DFT results

## amorphous InGaZnO4 (cooled at 270 K/ps), Zn atom (neighbours O at 1.90, 2.03 and 2.09 Å; H at 1.60 Å; nearest metal Zn at 2.60 Å; 1.6 Å from the defect) at an O vacancy holding one H (charge -1; as H on metal; the missing O was bonded to 1 In, 1 Ga and 2 Zn; nearest metals Zn at 1.8 Å, In at 2.0 Å, Ga at 2.2 Å, Zn at 2.3 Å and In at 3.4 Å)
HSE06 ΔSCF on r2SCAN geometries results
remark: not checked against measurements; a learned potential made the glass; it may ionize in a larger cell; metals trap two of the electrons, and in HSE06 such forms are almost never as stable as charge +1; includes a lasting rearrangement of the glass; without the cell's charged background, about 0.2 eV higher per unit of positive charge
Zn 2p XPS binding energy shift vs. the mean over Zn atoms in the defect-free film: -0.03 eV